Calculated properties

crystal & system & method & remark & change in formation energy at -2% biaxial strain in the (001) plane in the most favourable orientation (charge -1, Fermi level at the valence band top) [meV] & change in formation energy at +2% biaxial strain in the (001) plane in the most favourable orientation (charge -1, Fermi level at the valence band top) [meV] \\
\hline
Si & O–N defect pair (O$_\text{i}$–N$_\text{i}$), most favourable atomic arrangement for each defect charge & DFT-HSE06 & a charge isn't stable at this strain & -300 & -544 \\